crystal & symmetry & case & functional & remark & result \\
\hline
YInSe2Cl2 & - & freestanding sheet, in the unit cell of YInTe2Cl2 & GGA-PBEsol & doubtful & electron affinity 4.36 eV \\
Sr2HfNbO6 & P4/mmm, tetragonal & pressurized to 6 GPa & GGA-PBEsol & - & density of states within about 0.2 eV of the Fermi level 0.202 states/eV per atom \\